DFT results

We ran r2SCAN+rVV10 on Re_3 cluster on 1L-MoSe2 (putative global minimum, unreacted with the surface) (remark: this method missed its lab check; rests on an intact structure that is metastable against reacting with the surface) and found that its energy released per atom when isolated adatoms aggregate into the cluster (positive if exothermic) is 2.22 eV, its E_detach (one atom to an isolated adatom) is 3.65 eV, its energy per atom relative to the bulk metal is 4.45 eV and its binding energy per atom relative to free atoms (positive = bound) is 3.51 eV.
We ran rev-vdW-DF2//r2SCAN+rVV10 on the etch step (*Ge)2(*GeH)Ge(OCH3) + HCl(g) → (*Ge)2GeCl(OCH3) + *GeH2 (HCl breaking the Ge-Ge dimer bond) on (2×1) Ge(100) with one hydrogen atom chemisorbed on each atom of the surface dimers (simulation box with 1.28 nm² in-plane area) (remark: not checked against measurements) and found that its ΔE (separated reactants → product) is -0.61 eV.
We ran PBEsol on HSE06 geometries on an O dangling bond (backed by one Ge) (charge -1; 5.1 Å into the amorphous GeO2 from the interface; nearest its centre are O at 0.0 Å, Ge at 1.7 Å and O at 2.9 Å) in a stack of GeO2 on (001)-oriented Ge (remark: atoms' shifts narrowly missed their lab check; one small model of the interface) and found that its defect-induced initial-state O 1s CLS of a single atom at 0.0 Å from the centre of the defect is -2.99 eV, its defect-induced initial-state Ge 2p CLS of a single atom at 1.7 Å from the centre of the defect is -1.75 eV, its change in O 1s binding energy on introducing the defect (initial-state model, 3-atom average for the lower-valued of 2 kinds of site 2.9 Å from the defect centre) is -1.04 eV, its defect-induced chemical shift of the oxygen 1s binding energy (initial state, one atom, higher-valued of 2 environments at 2.9 Å from the defect centre) is -0.49 eV, its defect-induced initial-state O 1s CLS of a single atom at 3.0 Å from the centre of the defect is -0.51 eV and its defect-induced initial-state Ge 2p CLS of a single atom at 3.4 Å from the centre of the defect is -0.43 eV.
When a C atom (bonded to H, N and C; one of 2 alike) of intact adsorbed pyridine on bare zinc-blende ZnS(110) (coverage = 0.82/nm2) is calculated with r2SCAN+rVV10, the d(C–H) is 1.08 Å, the d(C–N) is 1.34 Å, the C–C bond length is 1.38 Å and the height relative to the topmost heavy atom of the surface before adsorption is 2.1 Å.
We ran one-shot HSE06 on r2SCAN+rVV10 orbitals and geometries on a free-standing (010) slab of antipolar orthorhombic (Pbca) Hf0.5Zr0.5O2 with 6 cation layers (indices based on a 10.0 × 5.2 × 5.1 Å unit cell, layered Hf/Zr ordering, 2 adsorbed HF per face, 51 Å² surface cell) (remark: not checked against measurements; sensitive to the arrangement of H; the k-mesh can miss a band edge) and found that its bulk-based electron affinity of the surface with the higher vacuum level is 2.88 eV and its E_ea relative to the bulk conduction-band edge (face with the lower vacuum energy) is 2.81 eV.
When Hf at an W site in a-W36Si14N50 (averaged over sites) is calculated with r²SCAN (remark: a learned potential made the glass), the Q_B(Hf) is 2.01 e, the Bader volume of Hf is 12.3 Å3, the magnetic moment per Hf atom is 0 μB and the shortest interatomic distance from Hf is 2.10 Å.
When O trapped at a vacancy of Si in TaSi2 (tantalum disilicide) (P6222) is calculated with PBEsol on rescaled r2SCAN geometries (remark: not checked against measurements), the common logarithm of the vacancy content per matrix atom that puts half of the O in O–vacancy complexes at 100 °C is -23.9, the common logarithm of the vacancy content per matrix atom that puts half of the O in O–vacancy complexes at 400 °C is -13.4 and the common logarithm of the vacancy content per matrix atom that puts half of the O in O–vacancy complexes at 800 °C is -8.5.
When the reaction MoI4* → MoI3* + I* on Si-terminated Mo3Si(110) precovered with 3.7 N(CH3)2 per nm² (1.35 nm² cell) is calculated with optB88-vdW//rev-vdW-DF2 (remark: the same calculation in rev-vdW-DF2 missed its lab check on clean surfaces' barriers; the barrier may be too high, as the path starts above the reactants' lowest state; the layer rearranges into a higher form than its reference, and a lower one may exist; the search may have missed a lower arrangement of the layer; any barrier to entering the layer is left out), the E_TS relative to the gas-phase reactant is -0.57 eV.
When the vacancy–hafnium complex (V_{Ga}–Hf_{Ga}) in β-gallium oxide (on Ga bonded to 4 O at 1.84 Å on average and Ga bonded to 4 O at 1.84 Å on average, magnetization 1 μB per cell at charge -1 and 0 μB per cell at charge -2, not the lowest-energy form at charge -1) is calculated with HISS + one-dimensional multiphonon theory with HSE06 coupling (remark: it has rearranged away from the named sites; one charge is never the lowest (negative U); such values missed their lab check badly, and real capture can be far faster), the electron trapping cross-section at room temperature, direct multiphonon mechanism, trap charge -1 before capture is 1.5e-22 cm².
When niobium on the magnesium site in MgZnO2 (Pmc21) (atomically ordered alloy) is calculated with DD-RSH-CAM, the luminescence band width at room temperature for capture of a hole by the defect with charge +2 is 0.85 eV.
When the reaction Br* + H* → HBr(g) (recombinative desorption) at the two atoms of one dimer (Si-Br and Si-H) on otherwise H-covered 3C-SiC(001)-2×1 (1.52 nm² cell) is calculated with rev-vdW-DF2//r2SCAN+rVV10 (remark: not checked against measurements), the net reaction energy to the desorbed, separated products is 3.62 eV.
We ran PBE0-D3(BJ)//ωB97X-D3(BJ) on the protonolysis reaction IrCl(CO)3(g) + HI(g) → IrI(CO)3(g) + HCl(g) (remark: the same calculation in ωB97M-V missed its lab check on transition metals' reaction enthalpies) and found that its H(products) − H(reactants) at 298 K is -38.4 kJ/mol.
When gaseous Co(CO)2(NO)(PMe3) (name: dicarbonyl(nitrosyl)(trimethylphosphine)cobalt) is calculated with ωB97X-D3(BJ), the zero-point vibrational energy is 3.800 eV.
We ran ωB97X-D3(BJ) on the gas-phase protolysis Mo(OH)F5 + H2O → Mo(OH)2F4 + HF and found that its molar activation entropy from infinitely separated reactants along the singlet reaction path at 1 bar and 298 K is -172.6 J/(mol K) and its vibrational zero-point component of Δ‡H on the singlet PES referenced to the separated reactants is 6.9 kJ/mol.
When an N vacancy with added 2 F near the interface of Al2SiO5 on GaN(0001) (1.5 Å into the GaN from interface 1, the Ga face, (0001), of GaN against Al2SiO5) is calculated with HISS (remark: one site in one model; shallow levels aren't counted), the stable charge state q for E_F anywhere in the GaN band gap is 1 e.
We ran optB88-vdW on rev-vdW-DF2 geometries on an ordered monolayer of the sulfonic acid C8H18O3S (R-SO3H → RSO3* + H*, R = octyl, H* on a surface anion) on uncoated rutile-phase GeO2(110) (areal density 4.2 nm⁻², 3-molecule supercell) (remark: not checked against measurements; sensitive to the slab's thickness; not every molecule is bonded to the surface) and found that its SAM formation energy per molecule vs the unfunctionalized surface and gas-phase precursor (negative if exothermic) is -2.77 eV.
When the solute Co on the (0001) surface of Ru (ruthenium) (P63/mmc) (unreconstructed vicinal (01-19) surface, close-packed A-type step (square microfacet), alternating A and B steps, average terrace width 10.5 Å, one Co per 8.1 Å of step length, relative to Co substituting for a surface-layer Ru atom at the terrace center) is calculated with LDA on rescaled PBEsol geometries (remark: not checked against measurements), the relative energy of the solute on a step-edge Ru lattice site is -0.26 eV, the site energy of the solute embedded in the lower terrace in place of a top-layer ruthenium atom at the step foot is 0.11 eV, the E_site (solute adatom attached to the step, μ_Ru = E_bulk per atom) is -0.03 eV and the terrace adatom site energy E_site (bulk reference for the extra host Ru atom) is 1.09 eV.
We ran HISS on self-trapped holes (a peroxide at charge +2) in amorphous Ga-Zn oxide (Ga:Zn = 1:2) (localized within a few Å of a VBM O site, initial d(O–Zn) = 1.94, 1.95, 1.99, 2.04 Å) (remark: a learned potential made the glass; not checked against measurements, and a related check on crystals missed; one site in one model) and found that its transition level (2+/0) below E_c is 2.84 eV and its transition level (2+/0) above E_v is 0.82 eV.
When scandium on the indium site in cubic indium phosphide (F-43m) (most stable geometry for each charge state) is calculated with HSE06, the diagonal component of the isotropic elastic dipole tensor, P_11 = P_22 = P_33 (charge state 0, positive for lattice expansion) is 0.5 eV.
We ran r2SCAN+rVV10 on antipolar o-ZrO2 (Pbca) with 12.5% Ho cation substitution compensated by 3.12% vacancies on the O sublattice (zero stress, one Zr28Ho4O62 special quasirandom structure (SQS)) and found that its V per cation is 34.45 Å3.
We ran TASK on near-interfacial V_O defect containing 2 added H atoms, a-ZrO2 on a-Al2O3 (0.1 Å from interface 1 on the amorphous Al2O3 side) (remark: one site in one model; a metastable level in HSE06; the passivant doesn't stay bonded at the defect; the defect moves or rebonds away from this site; a nearby site is lower; a lower state of another sort isn't counted; its depth differs with its charge; the same calculation in HSE06 missed its lab check) and found that its +3/+2 CTL referenced to the VBM of amorphous ZrO2 is 2.42 eV.
When Be on Ga's site next to a vacancy of Ga in wurtzite GaN (P63mc) (net spin 2 μB at charge 0 and 3 μB at charge -1) is calculated with HSE06 (remark: the same atoms are lower as another defect; may be a broken-symmetry spin state; the spin is unsure; the carrier's state changes on the way, so the curve is extrapolated; the carrier changes its orbital on the way; such barriers missed their lab check, and real ones can be far lower), the E_b (Marcus), electron capture, q = 0 is 1.40 eV.
When an O atom (bonded to 1 Al at 1.78 Å, 1 Ga at 1.88 Å and 1 In at 2.23 Å; 2.0 Å from the defect's centre; 0.5 Å into the amorphous InGa3Zn2O8 from the interface) at an O vacancy (charge 0; 0.2 Å into the amorphous InGa3Zn2O8 from the interface) in a stack of amorphous Al2O3 on amorphous InGa3Zn2O8 is calculated with r2SCAN ΔSCF on HSE06 geometries (remark: atoms' shifts narrowly missed their lab check; one small model of the interface), the O 1s binding energy shift relative to the average inside the defect-free amorphous InGa3Zn2O8 is -0.15 eV.
We ran GGA-PBEsol on diffusion of the pair of substitutional Ge and a vacancy on Al sites along the Σ3 (112)[1-10] symmetric tilt grain boundary in L12 Al3Sc (remark: not checked against measurements) and found that its migration energy along [1-10] is 1.31 eV, its migration energy along [11-1] is 1.42 eV, its lowest activation energy for migration along the boundary minus that in the bulk is 0.15 eV and its migration barrier in the easiest direction minus the bulk's, plus the segregation energy is -0.65 eV.